Simulation summary

titanium silicide TiSi2 [Cmcm], N at a vacancy trap on the Si sublattice, energetically most favorable Si site
functional: r2SCAN+rVV10 on rescaled r2SCAN geometries
remark: not checked against measurements
log10 of the vacancy-to-host-atom ratio at which half of the nitrogen is trapped at 100 °C: -8.5
log10 of the vacancy-to-host-atom ratio at which half of the nitrogen is trapped at 400 °C: -4.9
log10 of the vacancy-to-host-atom ratio at which half of the nitrogen is trapped at 800 °C: -3.3

titanium boride TiB2 [P6/mmm], N at a vacancy trap on the B sublattice
functional: RPBE on rescaled r2SCAN geometries
remark: not checked against measurements
log10 of the vacancy-to-host-atom ratio at which half of the nitrogen is trapped at 100 °C: -64.3
log10 of the vacancy-to-host-atom ratio at which half of the nitrogen is trapped at 400 °C: -35.6
log10 of the vacancy-to-host-atom ratio at which half of the nitrogen is trapped at 800 °C: -22.2